According to a search for other structures (r2SCAN+U+rVV10, from learned potentials' guesses), α-copper(II) nitrate has a ΔE from this crystal to the lowest-energy alternative found by structure search of -2 meV per atom.